tetragonal HfO₂(001)/ZnGa₂O₄(100) heterointerface | r²SCAN+rVV10 with HSE06 band edges | valence offset (film less substrate) 0.0406 eV | conduction offset (film less substrate) 1.93 eV
P42/mnm MgF2(100) on Pbam PbZrO3(011) | r²SCAN+rVV10 with HSE06 band edges | valence offset (film less substrate) -4.30 eV | conduction offset (film less substrate) 1.80 eV
MgSe(100)/tetragonal BaTiO₃(100) heterointerface | r²SCAN+rVV10 with HSE06 band edges | valence offset (film less substrate) 2.20 eV | conduction offset (film less substrate) 1.45 eV
AgScSe₂(10-10)/YOF(0001) heterointerface | r²SCAN+rVV10 with HSE06 band edges | valence offset (film less substrate) 3.79 eV | conduction offset (film less substrate) -1.52 eV